Relaxed structures from a DFT study of Ti on Si's site at the C core of the 30° Shockley partial in SiC (F-43m)

They can include metastable forms and reference structures, such as a clean host or a free molecule. Learned potentials proposed many of the starting structures, and made any amorphous part.

The defect in the dipole's cell (C288Si287Ti, charge -2), relaxed in r2SCAN:
576
Lattice="16.4965 -15.1155 0.7512 15.6266 15.1155 -0.6638 0 0 12.3218" pbc="T T T"
C 9.617 7.241 -0.277
Si 20.338 5.347 -0.171
C 20.322 7.227 -0.176
Si 11.406 7.86 -0.193
Si 22.091 7.861 -0.229
C 11.426 9.754 -0.172
C 16.856 2.198 -0.057
Si 13.279 2.824 -0.088
C 13.226 4.712 -0.146
C 18.573 4.715 -0.129
Si 15.004 5.337 -0.126
C 14.988 7.225 -0.137
Si 16.765 7.85 -0.132
C 16.771 9.737 -0.108
Si 13.218 10.373 -0.111
Si 18.546 10.36 -0.125
C 18.565 12.244 -0.072
Si 16.936 0.311 0.031
C 13.267 12.264 -0.041
Si 15.064 12.898 -0.021
C 9.981 -0.375 0.134
Si 11.674 0.298 0.053
C 13.503 -2.838 0.173
Si 9.995 -2.256 0.239
Si 20.63 -2.186 0.177
C 22.519 -5.33 0.313
C 24.321 -2.758 0.331
Si 8.253 -4.811 0.369
Si 24.311 -4.679 0.384
C 8.273 -2.989 0.366
C 6.463 -5.39 0.454
Si 4.703 -2.24 0.553
Si 26.145 -2.173 0.649
C 4.727 -0.352 0.667
Si 3.042 0.314 0.744
C 31.68 -0.321 0.841
C 26.302 -0.283 0.95
Si 29.925 0.318 0.893
C 3.212 2.207 0.913
Si 5.029 2.818 0.956
C 5.097 4.712 1.047
Si 26.52 2.896 1.134
C 26.544 4.767 1.167
Si 6.911 5.327 1.182
Si 8.711 7.873 1.238
C 7.375 -0.494 1.273
C 24.75 2.348 1.253
C 10.533 4.699 1.328
Si 22.993 5.388 1.284
C 22.983 7.256 1.294
C 8.891 2.091 1.434
Si 10.606 2.801 1.416
Si 21.269 2.844 1.397
C 15.905 4.712 1.423
C 21.235 4.73 1.36
Si 12.319 5.333 1.38
Si 17.678 5.337 1.412
C 12.306 7.227 1.361
C 17.658 7.224 1.403
Si 19.432 7.849 1.376
Si 14.093 7.85 1.401
C 14.105 9.743 1.428
C 19.43 9.731 1.398
Si 15.891 10.367 1.444
C 23.086 -0.309 1.487
Si 19.6 0.318 1.548
C 14.187 2.195 1.476
C 19.515 2.206 1.46
Si 15.956 2.823 1.472
C 15.931 12.259 1.507
Si 17.717 12.893 1.496
C 12.531 -0.328 1.63
C 17.845 -0.318 1.583
Si 9.033 0.245 1.617
Si 14.287 0.308 1.588
Si 24.724 0.527 1.589
C 14.397 -12.902 1.69
Si 16.18 -12.271 1.669
C 16.229 -10.382 1.729
Si 18.018 -9.753 1.739
Si 16.224 -4.718 1.741
C 16.175 -2.834 1.692
Si 12.616 -2.211 1.715
Si 17.945 -2.204 1.685
Si 12.69 -9.735 1.779
C 12.691 -7.856 1.799
C 18.032 -7.864 1.764
Si 14.467 -7.229 1.767
Si 19.822 -7.238 1.798
C 14.448 -5.348 1.757
C 19.812 -5.347 1.78
Si 10.893 -4.735 1.822
Si 21.6 -4.712 1.827
C 10.859 -2.857 1.791
C 21.556 -2.822 1.762
Si 7.362 -2.3 1.848
Si 23.333 -2.161 1.784
C 23.412 -7.876 1.919
Si 9.136 -7.245 1.897
C 9.124 -5.377 1.912
C 25.219 -5.328 1.961
Si 5.577 -4.765 2.01
C 5.591 -2.894 2.04
Si 27.025 -4.727 2.108
Si 5.799 0.27 2.113
C 27.064 -2.831 2.184
Si 28.88 -2.217 2.259
C 2.183 -0.328 2.277
Si 0.437 0.316 2.325
C 29.027 -0.321 2.412
Si 27.292 0.325 2.5
C 6 2.152 2.479
C 27.375 2.227 2.643
Si 25.659 5.388 2.73
Si 7.846 2.736 2.801
Si 23.887 2.948 2.821
C 7.819 4.659 2.76
C 23.876 4.801 2.813
Si 9.611 5.32 2.837
C 9.609 7.228 2.804
C 22.162 2.226 2.936
C 13.225 4.708 2.937
Si 20.34 5.349 2.909
C 14.989 7.226 2.944
C 20.324 7.231 2.905
Si 11.401 7.855 2.887
Si 16.767 7.852 2.948
Si 22.094 7.867 2.851
C 11.42 9.753 2.908
Si 22.219 0.333 3.036
C 11.517 2.18 2.993
C 16.858 2.198 3.023
Si 13.284 2.819 3.003
Si 18.617 2.831 2.996
C 18.575 4.717 2.951
Si 15.003 5.336 2.956
C 16.778 9.742 2.973
Si 13.213 10.371 2.97
Si 18.558 10.367 2.955
C 13.257 12.265 3.043
C 18.6 12.259 3.006
C 15.194 -0.321 3.133
C 20.485 -0.309 3.114
Si 16.945 0.312 3.11
Si 15.054 12.897 3.061
C 17.05 -12.904 3.2
Si 13.525 -12.264 3.25
Si 18.845 -12.273 3.211
C 18.855 -2.833 3.248
Si 15.274 -2.204 3.222
C 9.81 -0.365 3.246
Si 11.601 0.299 3.151
C 13.565 -10.375 3.302
C 18.903 -10.384 3.279
Si 20.701 -9.761 3.331
Si 15.345 -9.746 3.279
C 15.354 -7.861 3.303
Si 17.135 -7.231 3.301
C 11.787 -5.359 3.347
C 17.121 -5.348 3.29
Si 13.555 -4.721 3.299
Si 18.901 -4.717 3.303
C 13.514 -2.842 3.254
Si 9.955 -2.229 3.331
Si 20.626 -2.193 3.262
C 10.031 -7.864 3.411
C 20.72 -7.866 3.352
Si 11.803 -7.233 3.352
Si 22.513 -7.233 3.429
C 22.521 -5.327 3.395
C 24.33 -2.749 3.407
C 6.456 -5.374 3.535
Si 8.219 -4.734 3.457
Si 24.314 -4.676 3.464
C 8.182 -2.818 3.46
Si 4.768 -2.243 3.624
Si 26.174 -2.185 3.727
C 4.947 -0.348 3.714
Si 3.146 0.304 3.803
C 31.65 -0.323 3.927
C 26.418 -0.316 4.043
Si 29.902 0.318 3.984
Si 24.77 0.526 3.953
C 3.262 2.199 3.978
Si 5.08 2.814 4.034
C 5.106 4.709 4.122
Si 26.533 2.903 4.219
C 26.549 4.772 4.249
C 24.779 2.342 4.338
Si 6.913 5.318 4.259
Si 8.71 7.871 4.317
C 8.76 2.122 4.444
C 10.52 4.691 4.411
C 21.233 4.73 4.441
Si 22.991 5.391 4.371
C 12.302 7.223 4.441
C 22.982 7.257 4.375
C 19.512 2.206 4.541
Si 10.566 2.792 4.484
Si 21.265 2.845 4.48
C 15.906 4.711 4.503
Si 12.314 5.327 4.46
Si 17.678 5.337 4.492
C 17.657 7.223 4.484
Si 14.091 7.847 4.481
Si 19.431 7.847 4.457
C 14.105 9.741 4.506
C 19.428 9.728 4.482
Si 15.891 10.367 4.522
C 23.195 -0.273 4.593
Si 19.589 0.318 4.637
C 14.194 2.195 4.56
Si 15.96 2.823 4.554
C 15.933 12.259 4.58
Si 17.721 12.895 4.566
Si 16.174 -12.268 4.75
C 12.54 -0.331 4.683
C 17.838 -0.318 4.667
Si 14.292 0.307 4.653
C 14.389 -12.901 4.772
C 16.227 -10.379 4.81
Si 18.016 -9.748 4.819
C 18.031 -7.86 4.844
Si 14.468 -7.228 4.849
C 14.447 -5.347 4.841
Si 16.223 -4.718 4.823
C 16.174 -2.835 4.775
C 21.573 -2.808 4.841
Si 12.618 -2.215 4.785
Si 17.943 -2.204 4.767
Si 8.941 0.257 4.84
Si 12.693 -9.732 4.86
C 12.692 -7.854 4.882
Si 19.823 -7.234 4.879
C 19.815 -5.342 4.86
Si 10.894 -4.739 4.892
Si 21.605 -4.704 4.907
C 10.862 -2.864 4.851
Si 23.361 -2.143 4.871
C 23.416 -7.886 4.993
Si 9.136 -7.248 4.959
C 9.126 -5.382 4.96
C 25.218 -5.33 5.042
Si 5.573 -4.769 5.101
Si 7.339 -2.295 5.109
Si 27.022 -4.73 5.193
C 5.577 -2.901 5.152
C 27.058 -2.834 5.278
Si 28.873 -2.211 5.347
C 2.198 -0.323 5.317
Si 0.446 0.316 5.379
Si 5.722 0.292 5.367
C 29.002 -0.315 5.515
Si 27.246 0.337 5.6
C 5.954 2.178 5.594
C 7.34 -0.49 5.688
C 27.374 2.231 5.728
C 7.807 4.674 5.842
Si 25.654 5.39 5.811
Si 7.799 2.763 5.882
Si 23.892 2.906 5.891
C 23.879 4.78 5.888
Si 9.604 5.323 5.92
C 9.608 7.229 5.885
Si 22.091 7.86 5.932
C 22.16 2.227 6.012
C 13.224 4.711 6.016
C 18.573 4.715 6.032
Si 15.003 5.337 6.035
Si 20.338 5.347 5.99
C 14.987 7.225 6.024
C 20.322 7.227 5.985
Si 16.765 7.85 6.028
Si 11.401 7.854 5.968
C 11.423 9.749 5.988
Si 13.216 10.37 6.049
Si 18.547 10.361 6.036
Si 22.253 0.344 6.099
C 11.503 2.184 6.058
C 16.858 2.197 6.106
Si 13.275 2.824 6.075
Si 18.617 2.83 6.078
C 16.771 9.737 6.053
C 18.567 12.247 6.088
C 13.266 12.262 6.12
Si 15.063 12.897 6.139
C 15.179 -0.321 6.217
C 20.502 -0.303 6.178
Si 11.672 0.3 6.215
Si 16.937 0.311 6.193
C 17.059 -12.904 6.269
Si 13.522 -12.264 6.333
Si 18.858 -12.273 6.278
C 13.504 -2.838 6.337
C 18.858 -2.831 6.327
Si 15.268 -2.204 6.303
Si 20.63 -2.186 6.338
C 9.976 -0.365 6.295
C 13.565 -10.376 6.383
C 18.905 -10.384 6.352
Si 20.703 -9.764 6.407
Si 15.344 -9.746 6.36
C 15.355 -7.861 6.384
C 20.721 -7.869 6.43
Si 11.799 -7.229 6.434
Si 17.135 -7.23 6.382
C 11.779 -5.353 6.43
C 17.123 -5.347 6.37
Si 13.55 -4.718 6.381
Si 18.902 -4.715 6.383
Si 9.993 -2.252 6.402
C 10.023 -7.852 6.492
Si 22.514 -7.238 6.505
C 22.519 -5.332 6.474
Si 8.254 -4.813 6.532
Si 24.311 -4.68 6.545
C 8.274 -2.993 6.529
C 24.321 -2.759 6.491
C 6.463 -5.391 6.615
Si 4.705 -2.234 6.708
Si 26.144 -2.174 6.81
C 4.731 -0.338 6.816
Si 3.044 0.32 6.9
C 31.678 -0.322 6.999
C 26.302 -0.284 7.111
Si 29.924 0.318 7.053
C 3.229 2.211 7.065
Si 5.053 2.823 7.124
C 5.096 4.716 7.211
Si 26.52 2.896 7.295
C 26.544 4.767 7.329
Si 6.905 5.324 7.343
C 7.365 -0.499 7.429
C 24.75 2.348 7.414
Si 22.993 5.388 7.445
Si 8.709 7.872 7.399
C 8.78 2.15 7.49
C 10.525 4.703 7.489
C 21.235 4.73 7.522
Si 12.316 5.332 7.54
C 12.303 7.226 7.522
C 22.983 7.257 7.455
Si 19.432 7.849 7.537
C 23.086 -0.309 7.647
C 14.184 2.195 7.637
C 19.516 2.206 7.622
Si 10.569 2.811 7.556
Si 15.955 2.823 7.633
Si 21.27 2.844 7.558
C 15.904 4.711 7.583
Si 17.678 5.337 7.572
C 17.657 7.224 7.564
Si 14.092 7.849 7.562
C 14.104 9.742 7.589
C 19.43 9.731 7.558
Si 15.89 10.367 7.605
C 17.846 -0.318 7.744
Si 9.001 0.274 7.747
Si 14.285 0.308 7.75
Si 19.601 0.318 7.709
Si 24.724 0.527 7.75
C 15.93 12.259 7.666
Si 17.716 12.893 7.654
C 14.395 -12.902 7.848
Si 16.176 -12.269 7.824
Si 17.946 -2.204 7.846
C 12.528 -0.325 7.792
C 16.228 -10.381 7.887
Si 18.016 -9.75 7.897
Si 12.69 -9.735 7.94
C 18.031 -7.862 7.923
Si 14.467 -7.229 7.929
C 14.448 -5.348 7.919
C 19.811 -5.346 7.94
Si 16.224 -4.718 7.903
C 16.176 -2.835 7.854
C 21.556 -2.821 7.921
Si 12.615 -2.209 7.877
Si 23.333 -2.16 7.944
C 12.691 -7.856 7.96
Si 19.821 -7.236 7.957
Si 10.892 -4.733 7.984
Si 21.599 -4.711 7.986
C 10.857 -2.853 7.953
Si 7.359 -2.3 8.008
C 23.414 -7.882 8.074
Si 9.136 -7.245 8.059
C 9.125 -5.377 8.075
C 25.219 -5.33 8.122
Si 5.576 -4.764 8.169
C 5.588 -2.893 8.198
Si 27.024 -4.728 8.269
C 27.063 -2.832 8.345
Si 5.791 0.275 8.273
Si 28.88 -2.217 8.42
C 2.181 -0.328 8.431
Si 0.434 0.316 8.481
C 29.027 -0.321 8.572
Si 27.293 0.324 8.661
C 5.973 2.153 8.656
C 27.376 2.226 8.803
Si 7.801 2.759 8.946
C 7.809 4.673 8.917
Si 25.659 5.388 8.892
Si 23.887 2.948 8.983
C 23.876 4.801 8.974
Si 9.605 5.324 8.999
C 9.607 7.23 8.966
Si 11.401 7.856 9.05
Si 22.094 7.869 9.012
C 11.49 2.187 9.136
C 22.163 2.226 9.098
C 13.223 4.709 9.096
C 18.575 4.717 9.111
Si 15.002 5.336 9.116
Si 20.34 5.35 9.069
C 14.988 7.225 9.104
C 20.324 7.232 9.065
Si 16.767 7.851 9.108
C 16.776 9.741 9.133
C 11.42 9.753 9.069
Si 13.213 10.371 9.131
Si 18.556 10.365 9.116
Si 22.219 0.333 9.198
C 16.858 2.198 9.183
Si 13.271 2.821 9.154
Si 18.617 2.831 9.157
C 13.258 12.265 9.204
C 18.596 12.256 9.166
Si 15.054 12.897 9.222
C 15.193 -0.322 9.293
C 20.486 -0.309 9.276
Si 11.589 0.306 9.307
Si 16.945 0.312 9.271
C 17.042 -12.904 9.351
Si 13.525 -12.264 9.41
Si 18.833 -12.27 9.355
C 18.898 -10.381 9.435
Si 15.345 -9.747 9.439
C 13.514 -2.842 9.414
C 18.855 -2.833 9.409
Si 15.274 -2.205 9.382
Si 20.627 -2.193 9.423
C 9.791 -0.341 9.392
C 13.565 -10.376 9.463
Si 20.697 -9.757 9.49
C 15.354 -7.862 9.464
C 20.718 -7.863 9.51
Si 11.803 -7.233 9.513
Si 17.136 -7.231 9.462
C 11.787 -5.359 9.508
C 17.122 -5.348 9.451
Si 13.555 -4.721 9.46
Si 18.901 -4.717 9.464
Si 9.947 -2.217 9.486
C 10.032 -7.864 9.572
Si 22.512 -7.229 9.584
C 22.52 -5.325 9.552
Si 8.218 -4.731 9.619
Si 24.314 -4.675 9.624
C 8.178 -2.812 9.622
C 24.33 -2.748 9.568
C 6.455 -5.372 9.696
Si 4.762 -2.247 9.782
Si 26.174 -2.185 9.888
C 4.931 -0.359 9.867
Si 3.132 0.305 9.958
C 31.651 -0.322 10.087
Si 29.902 0.318 10.145
Si 24.77 0.526 10.114
C 3.217 2.2 10.12
C 26.419 -0.316 10.204
Si 5.023 2.809 10.176
C 5.096 4.711 10.278
Si 26.535 2.903 10.38
C 26.55 4.772 10.41
Si 6.904 5.331 10.414
C 8.78 2.128 10.545
C 24.78 2.342 10.5
Si 22.991 5.391 10.532
C 22.982 7.258 10.535
Si 8.709 7.875 10.479
Si 10.567 2.806 10.645
Si 21.265 2.846 10.641
C 10.524 4.7 10.57
C 21.233 4.731 10.602
Si 12.317 5.331 10.62
C 12.305 7.226 10.602
C 17.657 7.223 10.644
Si 14.093 7.849 10.642
Si 19.431 7.848 10.618
C 19.428 9.729 10.642
C 14.187 2.195 10.713
C 19.512 2.206 10.702
Si 15.957 2.823 10.711
C 15.905 4.711 10.663
Si 17.678 5.337 10.652
C 14.106 9.742 10.667
Si 15.891 10.367 10.683
C 15.933 12.259 10.741
Si 17.72 12.894 10.727
C 12.534 -0.329 10.837
C 17.838 -0.318 10.828
C 23.196 -0.273 10.754
Si 14.288 0.307 10.811
Si 19.589 0.318 10.798
C 14.389 -12.902 10.931
Si 16.173 -12.269 10.908
C 16.174 -2.835 10.936
Si 12.615 -2.213 10.942
Si 17.943 -2.204 10.928
C 16.226 -10.38 10.97
Si 12.693 -9.732 11.021
Si 18.015 -9.749 10.979
C 12.693 -7.854 11.043
C 18.032 -7.861 11.005
Si 14.468 -7.228 11.01
Si 19.823 -7.233 11.039
C 14.448 -5.347 11.001
C 19.816 -5.341 11.022
Si 10.893 -4.737 11.049
Si 16.224 -4.719 10.985
C 10.859 -2.86 11.005
C 21.573 -2.808 11.002
Si 23.362 -2.143 11.032
Si 8.942 0.26 11.011
C 23.41 -7.873 11.146
Si 9.136 -7.247 11.12
C 9.125 -5.38 11.12
Si 21.606 -4.703 11.067
C 25.218 -5.327 11.202
Si 5.573 -4.767 11.262
C 5.575 -2.897 11.312
Si 7.337 -2.286 11.271
Si 27.022 -4.728 11.355
C 27.059 -2.832 11.439
Si 28.874 -2.21 11.509
C 2.196 -0.324 11.479
Si 0.444 0.315 11.541
Si 5.682 0.278 11.519
C 29.003 -0.314 11.676
C 5.795 2.136 11.708
Si 27.247 0.337 11.761
C 7.329 -0.468 11.862
C 27.375 2.231 11.89
C 7.816 4.753 11.985
C 23.88 4.78 12.049
Si 25.654 5.39 11.971
Ti 7.74 2.71 12.111
Si 23.893 2.907 12.051
Si 9.611 5.333 12.081
C 11.51 2.183 12.216
C 22.159 2.227 12.173
Si 18.616 2.83 12.238
C 20.502 -0.303 12.339
Si 22.253 0.344 12.26
C 17.052 -12.905 12.432
Si 18.847 -12.276 12.437
C 15.177 -0.321 12.375
Si 13.524 -12.265 12.495
C 13.566 -10.376 12.545
C 18.903 -10.386 12.514
Si 15.345 -9.747 12.522
C 15.356 -7.862 12.545
Si 17.136 -7.231 12.543
C 17.123 -5.348 12.531
Si 13.549 -4.718 12.541
Si 18.903 -4.716 12.545
C 18.858 -2.831 12.488
Si 15.267 -2.204 12.463
Si 20.701 -9.765 12.566
C 20.721 -7.869 12.591
Si 11.799 -7.229 12.594
C 11.778 -5.352 12.589
C 10.023 -7.852 12.652
Si 22.513 -7.236 12.666
